We ran PET-OMAD-S (machine-learned potential) on trigonal Nb6C5N (No. 162) (-1.5% biaxial strain in the (0001) plane, other dimensions held) and found that its strain energy per atom is 10.83 meV per atom and its average of the two in-plane principal stresses (tension taken as positive) is -11.06 GPa.
When tetragonal CrMg4STe4 (No. 82) is calculated with PET-OMat-S (machine-learned potential) (remark: doubtful: it relaxed to a cell whose proportions differ from the given one's by over 8%; without LO-TO splitting), the highest Γ-point phonon frequency is 299 cm⁻¹.
When trigonal InSiO3 (No. 162) is calculated with r2SCAN, the hole conductivity effective mass (directional harmonic mean) is 1.025 mₑ.
We ran optB88-vdW on orthorhombic AlBa2P2 (No. 36) and found that its computed bandgap energy is 0.00 eV.
We ran HSE06+D3 on monoclinic InTlCl6 (No. 5) (-3.6% biaxial strain in the (001) plane, other dimensions held) and found that its computed smallest direct gap is 3.957 eV, its strain energy per atom is 13.08 meV per atom and its average of the two in-plane principal stresses (tension taken as positive) is -2.212 GPa.
When MnPdNiGa (I-4m2) (-1% biaxial strain in the (001) plane) is calculated with PBEsol, the electronic density of states near the Fermi level (within about 0.2 eV) is 0.315 states/eV per atom, the average electron speed at the Fermi level is 5.321 10⁵ m/s, the spin polarization near the Fermi level is 12.11 %, the maximum atom-resolved spin moment is 3.438 Bohr magnetons, the MAE (positive for easy axis) is -0.101 meV per atom and the E_MCA/V (easy axis positive) is -1.264 MJ/m³.
When TiBiO3 (R-3c) is calculated with vdW-DF2, the formation energy from the elements is -2.30 eV atom⁻¹.
We ran HSE06 on Sr2TeSe2 (I4/mmm) and found that its computed smallest direct gap is 2.127 eV and its median optical transition energy E_med is 4.988 eV.